## Pb3Se2S (space group Cmcm)
HSE06 results
energy of mixing from PbS and PbSe in the P63/mmc structure: 5.309 meV/atom